Calculated properties

At the r2SCAN+rVV10 level, RuCp2 adsorbed on bare C54-TiSi2(001) (molecular adsorption, coverage 0.64 nm⁻²) (remark: partly dissociated, with a bond stretched by over 18%; the thin slab distorts; the surface is metastable, as it has a lower form; a bond of the surface opens) shows a largest change in C-H bond length on adsorption of 0.026 Å.